Simulation summary

* In<sub>2</sub>GaAs<sub>3</sub> [I-4m2], neutral As monovacancy, site 2c at 0 0.5 0.25, As-rich: r²SCAN+rVV10 formation energy 2.4 eV
* D03-ordered Fe<sub>3</sub>Co, neutral Co monovacancy, Co-rich: r²SCAN formation energy 3.0 eV